First-principles data

At the LAK on r2SCAN geometries level, an O atom (bonded to 3 In and 1 Ga; 2.72 Å from the defect) at an O vacancy holding one H (charge -1; as H on metal; the missing O was bonded to 2 In and 2 Zn; nearest metals Zn at 1.8 Å, In at 2.1 Å, Zn at 2.1 Å, In at 2.4 Å and Ga at 3.3 Å) in amorphous InGaZnO₄ cooled from the melt at 270 K/ps (remark: such values missed their lab check; a learned potential made the glass; it may ionize in a larger cell; metals trap two of the electrons, and in HSE06 such forms are almost never as stable as charge +1) shows a quadrupole coupling C_Q of ¹⁷O of 2.40 MHz.

At the LAK on r2SCAN geometries level, an O atom (bonded to 1 In, 1 Ga and 2 Zn; 3.83 Å from the defect) at interstitial H (charge +1; as a hydroxyl; nearest metals Zn at 2.3 Å, Ga at 2.4 Å, Ga at 2.7 Å, Zn at 2.9 Å and Zn at 3.1 Å) in amorphous indium gallium zinc oxide with an atomic ratio of In:Ga:Zn = 1:1:2 (remark: such values missed their lab check; a learned potential made the glass; includes a lasting rearrangement of the glass) shows a quadrupole coupling C_Q of ¹⁷O of -2.21 MHz.

According to HSE06 on r2SCAN geometries, an O atom (bonded to 1 In and 2 Ga; 3.76 Å from the defect) at interstitial H (charge -1; as a hydroxyl; nearest metals Ga at 2.4 Å, Ga at 2.5 Å, In at 2.7 Å, In at 2.7 Å and Ga at 2.7 Å) in a-InGaO (In:Ga = 1:1) (remark: such values missed their lab check; a learned potential made the glass; metals trap two of the electrons, and in HSE06 such forms are almost never as stable as charge +1; includes a lasting rearrangement of the glass) has a quadrupole coupling C_Q of ¹⁷O of 6.65 MHz.